First-principles data

a free-standing (001) film of 6 cation layers cut from antipolar orthorhombic (Pbca) HfO2, indexed on a 10.0 × 5.2 × 5.0 Å cell, bare, doped with 1 Si for Hf per 52 Å² cell, dopants in the outermost cation layer | r2SCAN on r2SCAN+rVV10 geometries (remark: the same calculation in r2SCAN+rVV10 missed its lab check) | silicon segregation energy ΔE_seg (zero at the film center, negative = more stable) -2.417 eV per Si